| crystal | system | theory | remark | E_B(Ga 2p3/2) (adsorbate-free surface E_vac = 0, calibrated to one experimental line) [eV] |
|---|---|---|---|---|
| adsorbate-free β-Ga2O3(010) | surface Ga atom (bonded to 3 O, and to Cl of the adsorbate; 0.1 Å above the adsorbate-free surface's top heavy atom; one of 2 alike) beside the adsorbed product of the step TiCl4 → TiCl3* + Cl*, adsorption density 0.73 nm⁻² | r²SCAN ΔSCF on r²SCAN+rVV10 geometries | its lab check passed, but had no case like this; the surface is metastable, as it has a lower form; its calibration, in a metal, may not carry over; the product may have lower forms | 1123.19 |
| clean GaN(10-10) | surface Ga atom (bonded to 3 N, and to O of the adsorbate; level with the adsorbate-free surface's top heavy atom) beside intact adsorbed HCOOH, adsorption density 1.01 nm⁻² | HSE06 ΔSCF on r²SCAN+rVV10 geometries | its lab check passed, but had no case like this; its calibration, in a metal, may not carry over; at best metastable, as a reacted form is lower | 1121.93 |